DFT results

According to LAK on r²SCAN geometries, an O atom (bonded to 1 Ga and 3 Zn; 3.43 Å from the defect) at interstitial H (charge -1; as H on metal; nearest metals Zn at 1.8 Å, In at 1.8 Å, In at 2.6 Å, In at 3.2 Å and Ga at 3.3 Å) in InGaZnO4 in the amorphous phase (remark: such values missed their lab check; a learned potential made the glass; usually not the lowest form at this charge; includes a lasting rearrangement of the glass) has a ¹⁷O NMR quadrupolar coupling parameter C_Q of -3.16 MHz.
According to HSE06 on r²SCAN geometries, an O atom (bonded to 4 In; to 3 In without the defect; 2.83 Å from the defect) at an O vacancy holding one H (charge -1; as H on metal; the missing O was bonded to 3 In; nearest metals In at 2.1 Å, In at 2.4 Å, In at 2.5 Å, In at 3.2 Å and In at 3.6 Å) in In2O3 in the amorphous phase (remark: such values missed their lab check; a learned potential made the glass; it may ionize in a larger cell; metals trap two of the electrons, and in HSE06 such forms are almost never as stable as charge +1; includes a lasting rearrangement of the glass) has a ¹⁷O NMR quadrupolar coupling parameter C_Q of 3.50 MHz.
According to HSE06 on r²SCAN geometries, an O atom (bonded to 3 In and 1 Zn; 3.61 Å from the defect) at interstitial H (charge -1; as H on metal; nearest metals Zn at 1.7 Å, Zn at 1.7 Å, Zn at 1.8 Å, In at 2.9 Å and Zn at 3.3 Å) in amorphous oxide with a metal composition of In:Ga:Zn = 5:1:6 (remark: such values missed their lab check; a learned potential made the glass; usually not the lowest form at this charge; includes a lasting rearrangement of the glass) has a ¹⁷O NMR quadrupolar coupling parameter C_Q of 2.02 MHz.
According to r2SCAN, an O atom (bonded to 1 In and 2 Ga; 2.86 Å from the defect) at interstitial H (charge -1; as H on metal; nearest metals Zn at 1.6 Å, In at 2.3 Å, In at 2.6 Å, Ga at 3.4 Å and In at 3.6 Å) in amorphous oxide with a metal composition of In:Ga:Zn = 2:2:1 (remark: such values missed their lab check; a learned potential made the glass; usually not the lowest form at this charge) has a ¹⁷O NMR quadrupolar coupling parameter C_Q of 5.52 MHz and an EFG asymmetry parameter η of 0.49.
According to r2SCAN, an O atom (bonded to 2 In and 2 Zn; 3.44 Å from the defect) at interstitial H (charge +1; as a hydroxyl; nearest metals Ga at 2.3 Å, Zn at 2.5 Å, In at 2.5 Å, Ga at 2.6 Å and Zn at 2.9 Å) in amorphous In-Ga-Zn oxide (In:Ga:Zn = 2:1:2) (remark: such values missed their lab check; a learned potential made the glass) has a ¹⁷O NMR quadrupolar coupling parameter C_Q of 2.54 MHz and an EFG asymmetry parameter η of 0.82.
According to HSE06 on r²SCAN geometries, an O atom (bonded to 1 In, 1 Ga and 1 Zn at 1.79 to 2.15 Å) in amorphous oxide with a metal composition of In:Ga:Zn = 1:2:1 (quenched structure 4, no defects) (remark: such values missed their lab check; a learned potential made the glass) has a ¹⁷O NMR quadrupolar coupling parameter C_Q of 5.83 MHz.
According to LAK on r²SCAN geometries, an O atom (bonded to 2 In, 1 Ga and 1 Zn; 2.48 Å from the defect) at interstitial H (charge -1; as a hydroxyl; nearest metals In at 2.6 Å, Ga at 2.7 Å, In at 2.7 Å, In at 2.7 Å and In at 2.8 Å) in amorphous oxide with a metal composition of In:Ga:Zn = 10:1:1 (remark: such values missed their lab check; a learned potential made the glass; it may ionize in a larger cell; metals trap two of the electrons, and in HSE06 such forms are almost never as stable as charge +1) has a ¹⁷O NMR quadrupolar coupling parameter C_Q of -2.32 MHz.
At the LAK on r²SCAN geometries level, an O atom (bonded to 2 Ga and 1 Zn; 3.20 Å from the defect) at an O vacancy holding one H (charge -1; as H on metal; the missing O was bonded to 1 In, 1 Ga and 1 Zn; nearest metals Zn at 1.8 Å, In at 2.3 Å, Ga at 2.8 Å, Zn at 3.2 Å and Ga at 3.5 Å) in amorphous oxide with a metal composition of In:Ga:Zn = 1:3:2 (remark: such values missed their lab check; a learned potential made the glass; metals trap two of the electrons, and in HSE06 such forms are almost never as stable as charge +1; includes a lasting rearrangement of the glass) shows a ¹⁷O NMR quadrupolar coupling parameter C_Q of 5.11 MHz.